DFT results

When intermetallic PaPt3 in P63/mmc is calculated with PBEsol + spin-orbit coupling, the high-energy cut-off of the phonon spectrum is 20 meV.

When the platinum tin silicide PtSnSi in R-3m is calculated with r²SCAN, the high-energy cut-off of the phonon spectrum is 45 meV.

When intermetallic HoIr2 in Fd-3m is calculated with r²SCAN, the high-energy cut-off of the phonon spectrum is 28 meV.

We ran r²SCAN on intermetallic BaAu2 in P6/mmm and found that its high-energy cut-off of the phonon spectrum is 15 meV.

When the palladium phosphide Pd15P2 in R-3 is calculated with r²SCAN, the high-energy cut-off of the phonon spectrum is 50 meV.

We ran PBEsol on HSE06 bands + spin-orbit coupling on electron carriers in orthorhombic tin(II) selenide in Pnma and found that its high-energy cut-off of the phonon spectrum is 23 meV.

When the scandium rhodium silicide ScRhSi2 in Pnma is calculated with r²SCAN, the high-energy cut-off of the phonon spectrum is 54 meV.

When NbRh3Ga2 in P4/mmm is calculated with r²SCAN, the high-energy cut-off of the phonon spectrum is 32 meV.

When L12 NbZn3 in Pm-3m is calculated with r²SCAN, the high-energy cut-off of the phonon spectrum is 31 meV.

When the holmium palladium germanide HoPd2Ge2 in I4/mmm is calculated with r²SCAN, the high-energy cut-off of the phonon spectrum is 35 meV.

We ran r²SCAN on SrNb4O6 in P4/mmm and found that its high-energy cut-off of the phonon spectrum is 93 meV.

We ran PBEsol + spin-orbit coupling on intermetallic HfAu in P4/nmm and found that its high-energy cut-off of the phonon spectrum is 20 meV.